- monoclinic U2SOTe2 (P21/m), periodic 2/2 multilayer: SevenNet-l3i5 (machine-learned potential) incompressibility 58 GPa
- triclinic Ta2GdLaO8 (P-1), periodic 2/2 multilayer: MACE-MPA-0 (machine-learned potential) incompressibility 129 GPa
- tetragonal ordered HgSe0.5S0.5 (P-4m2), periodic 2/2 multilayer: CHGNet 0.3.0 (machine-learned potential) incompressibility 47 GPa
- hexagonal Al2Np (P6/mmm): DFT-PBEsol incompressibility 87 GPa
- NaRhSe2 (R-3m): PET-OMat-S (machine-learned potential) incompressibility 53 GPa
- AgAuCu4 (C2/m), 2 + 2 superlattice: MACE-MPA-0 (machine-learned potential) incompressibility 121 GPa
- monoclinic GeSeS (P21/c), periodic 2/2 multilayer: MACE-MPA-0+D3(BJ) (machine-learned potential) incompressibility 17 GPa
- HfZrTi2Ir2 (Pmma), 2 + 2 superlattice: PET-OMat-S (machine-learned potential) incompressibility 172 GPa